Crystal, System, Method, Remark, Result
surface-bound CH3NCH2 on silicon-terminated Mo5Si3(110), -, r2SCAN+rVV10//rev-vdW-DF2, the same calculation in rev-vdW-DF2 missed its lab check, "adsorption energy (negative if bound) -2.45 eV; formation energy (against CH4(g), NH3(g) and H2(g)) 1.04 eV"
Ti-doped polar orthorhombic ZrO2 (Pca2₁) with Ti on 12.5% of cation sites, "(111) thin film, in-plane biaxial strain 0%, one Zr28Ti4O64 quasirandom supercell, homogeneous ferroelectric switching with the path passing through the tetragonal polymorph", HSE06 on r2SCAN+rVV10 geometries, not checked against measurements, switching barrier 32.7 meV per formula unit
low-density a-InGaZnO4 model with ρ = 5.53 g·cm⁻³, "O atom (bonded to 1 In and 2 Ga; 2.85 Å from the defect) at an O vacancy (charge 0; the missing O was bonded to 2 In and 2 Ga; nearest metals Ga at 1.8 Å, In at 1.9 Å, Ga at 2.4 Å, In at 2.6 Å and Ga at 3.4 Å)", DFT-r2SCAN, such values missed their lab check; a learned potential made the glass, quadrupole coupling C_Q of ¹⁷O 5.58 MHz; field-gradient asymmetry η 0.48
reaction ScCp3(g) + 5/2 SiH2Cl2(g) → ScSi(s) + 3 CpH(g) + 3/2 SiHCl3(g) + 1/2 HCl(g), -, CCSD(T) with measured sublimation enthalpies and rev-vdW-DF2's formation energy of the solid, -, reaction enthalpy at 298 K 1.98 eV
amorphous SiBCN with 8% H (modelled as Si28B24N54C8H10), "reaction B-N + HBr → B-Br + H-N of one molecule with one B-N bond, at one 1.43 Å bond picked as typical, with the attacked B bonded to 2 N and 1 C, and the leaving N to 2 B and 1 Si at angles of 107° and 120° to the bond", PBE0-D3(BJ) on r2SCAN+rVV10 geometries, the same calculation in r2SCAN+rVV10 missed its lab check on reaction energies; the glass is a bond-switching model; other bonds change too; this glass's gap and easiest reactions may be those of defects; the attacked bond doesn't fully break, "reaction energy (from the free gas and the empty glass, negative if favourable) 0.75 eV"
baddeleyite-type hafnia, "carbon–lutetium complex (C_O–Lu_Hf), charge +3, on the O site with 3 Hf at 2.04 to 2.14 Å, atom: C with 2 O at 1.32 to 1.33 Å and 2 Hf at 2.39 to 2.65 Å, part of the defect", r2SCAN ΔSCF, "such values missed their lab check; less sure, as charge may have moved towards the hole", core-level C 1s binding-energy shift (relative to interstitial C at charge +4) -3.35 eV; final-state (screening) part of the C 1s shift (relative to interstitial C at charge +4) -0.48 eV
zinc blende BeO with Zn on 8.33% of the cation sites, "stress-free, one quasi-random Be44Zn4O48 cell", DFT-r2SCAN, not checked against measurements, energy relative to the wurtzite phase 10.3 meV per formula unit
the aqueous reaction SiF3(Si(GeH3)2(SiH3)) + H2O2 → SiF3(OSi(GeH3)2(SiH3)) + H2O, "undissociated molecules at 1 mol/L in pure water, no explicit solvent", ωB97M-V/SMD//B3LYP-D4, checked against only a few measurements, Gibbs energy of reaction at 25 °C -499.6 kJ/mol; electronic energy of reaction -513.7 kJ/mol